Calculated properties

Calculations on C28H10F10 [P-1] with DFT-HSE06 yield a computed band gap of 3.20 eV.
With DFT-HSE06, we obtain for zirconium nickel silicide (Zr3Ni2Si3) [Cmcm] a computed band gap of 0.00 eV.
With GW (G0W0@r2SCAN), we obtain for LiSbF6 [R-3] a computed band gap of 10.60 eV.
Calculations on CoOBr2 [Immm] with DFT-HSE06 yield a computed band gap of 0.00 eV.